scalar-relativistic r²SCAN gives an isolated pair of neutral P and Xe atoms (lowest electronic state found, head-on collision, by centre-of-mass energy) (remark: not checked against measurements) a minimum approach distance at an energy of 1000 eV of 0.576 Å and a minimum approach distance at an energy of 3000 eV of 0.3857 Å.
scalar-relativistic CCSD(T) gives an isolated pair of neutral O and Au atoms (lowest electronic state found, head-on collision, by centre-of-mass energy) (remark: not checked against measurements) a minimum approach distance at an energy of 1 eV of 1.509 Å, a minimum approach distance at an energy of 3 eV of 1.439 Å, a minimum approach distance at an energy of 10 eV of 1.304 Å, a minimum approach distance at an energy of 30 eV of 1.131 Å, a minimum approach distance at an energy of 100 eV of 0.905 Å and a minimum approach distance at an energy of 300 eV of 0.698 Å.
scalar-relativistic ωB97M-V predicts that the isolated neutral Ti–V diatomic system (lowest electronic state found, head-on collision, vs. center-of-mass energy) (remark: not checked against measurements) has a minimum approach distance at an energy of 1 eV of 1.536 Å, a minimum approach distance at an energy of 3 eV of 1.448 Å, a minimum approach distance at an energy of 10 eV of 1.303 Å, a minimum approach distance at an energy of 30 eV of 1.123 Å, a minimum approach distance at an energy of 100 eV of 0.895 Å and a minimum approach distance at an energy of 300 eV of 0.692 Å.
scalar-relativistic LDA predicts that the isolated neutral B–Kr diatomic system (lowest electronic state found, head-on collision, vs. center-of-mass energy) (remark: not checked against measurements) has a minimum approach distance at an energy of 1 eV of 1.871 Å, a minimum approach distance at an energy of 3 eV of 1.615 Å, a minimum approach distance at an energy of 10 eV of 1.329 Å, a minimum approach distance at an energy of 30 eV of 1.080 Å, a minimum approach distance at an energy of 100 eV of 0.805 Å and a minimum approach distance at an energy of 300 eV of 0.562 Å.
scalar-relativistic CCSD(T) gives the isolated neutral N–Tc diatomic system (lowest electronic state found, head-on collision, vs. center-of-mass energy) (remark: not checked against measurements) a minimum approach distance at an energy of 1 eV of 1.271 Å, a minimum approach distance at an energy of 3 eV of 1.232 Å, a minimum approach distance at an energy of 10 eV of 1.139 Å, a minimum approach distance at an energy of 30 eV of 1.000 Å, a minimum approach distance at an energy of 100 eV of 0.811 Å and a minimum approach distance at an energy of 300 eV of 0.627 Å.
scalar-relativistic ωB97M-V gives an isolated pair of neutral Na and Ba atoms (lowest electronic state found, head-on collision, by centre-of-mass energy) (remark: not checked against measurements) a minimum approach distance at an energy of 1 eV of 2.705 Å, a minimum approach distance at an energy of 3 eV of 2.207 Å, a minimum approach distance at an energy of 10 eV of 1.751 Å, a minimum approach distance at an energy of 30 eV of 1.391 Å, a minimum approach distance at an energy of 100 eV of 1.023 Å and a minimum approach distance at an energy of 300 eV of 0.770 Å.
scalar-relativistic Hartree-Fock gives an isolated pair of neutral Ca and Rh atoms (lowest electronic state found, head-on collision, by centre-of-mass energy) (remark: not checked against measurements) a minimum approach distance at an energy of 3 eV of 1.897 Å, a minimum approach distance at an energy of 10 eV of 1.543 Å, a minimum approach distance at an energy of 30 eV of 1.294 Å, a minimum approach distance at an energy of 100 eV of 1.029 Å, a minimum approach distance at an energy of 300 eV of 0.807 Å and a minimum approach distance at an energy of 1000 eV of 0.583 Å.
scalar-relativistic LDA predicts that the isolated neutral Be–Fe diatomic system (lowest electronic state found, head-on collision, vs. center-of-mass energy) (remark: not checked against measurements) has a minimum approach distance at an energy of 1 eV of 1.346 Å, a minimum approach distance at an energy of 3 eV of 1.246 Å, a minimum approach distance at an energy of 10 eV of 1.059 Å, a minimum approach distance at an energy of 30 eV of 0.857 Å, a minimum approach distance at an energy of 100 eV of 0.648 Å and a minimum approach distance at an energy of 300 eV of 0.459 Å.